DFT results

Q: What does TM give for orthorhombic Zr2TiSiO8 (space group Imm2) (remark: doubtful: it includes the strain energy of another functional's geometry)?
A: The heat of formation is -3.1 eV per atom.

Q: What does DFT (PBEsol) give for tetragonal KNaTiWN4 (space group I-4)?
A: The total (electronic + ionic) dielectric constant is 15.

Task: estimate the HSE06 hybrid DFT result for monoclinic ScSbSe3 (space group P2_1/m).
Answer: calculated band gap 1.2 eV

Q: What does DFT (PBEsol) give for trigonal MgZn5O6 (space group P31m) (remark: without LO-TO splitting)?
A: The top zone-centre optical mode is 534 cm⁻¹.